Simulation summary

Within PBEsol on rescaled r²SCAN geometries, the defect pair of interstitial oxygen and off-center chlorine substituting for aluminum in copper dialuminide (space group No. 140) (modelled in a 96-site supercell of the θ phase) (remark: not checked against measurements; the lone Cl has another site of nearly the same energy; may include binding to the vacancy beside Cl) is found to have a binding energy Eb in the most energetically favorable arrangement identified (positive values indicate attraction) of 0.388 eV.

A Zn atom (bonded to 4 O; 3.96 Å from the defect) at an O vacancy with one H 2.7 Å away (charge -1; as H on metal; the missing O was bonded to 1 In, 1 Ga and 1 Zn; the metals nearest to the vacant site are Zn at 1.8 Å, In at 1.8 Å, In at 2.8 Å, In at 2.9 Å and Ga at 3.1 Å) in amorphous In-Ga-Zn oxide (In:Ga:Zn = 4:2:3) was studied in HSE06 on r²SCAN geometries (remark: such values missed their lab check; a learned potential made the glass; metals trap two of the electrons, and in HSE06 such forms are almost never as stable as charge +1), where its ⁶⁷Zn quadrupole coupling constant (C_Q) equals 16.1 MHz.